- rhombohedral Sb, Al on a lattice site (Al_Sb), 1/32 substitution: PBEsol density of states N(E) averaged over approximately E_F ± 0.4 eV 0.288 states/eV per atom